Calculations on Ag2AuZn3 (Fmmm) with DFT (r2SCAN) yield an imaginary part of the interband dielectric function at 0.5 eV of 102, an imaginary part of the interband dielectric function at 0.75 eV of 39, an imaginary part of the interband dielectric function at 1 eV of 25, an imaginary part of the interband dielectric function at 1.25 eV of 24, an imaginary part of the interband dielectric function at 1.5 eV of 27 and an imaginary part of the interband dielectric function at 2 eV of 13.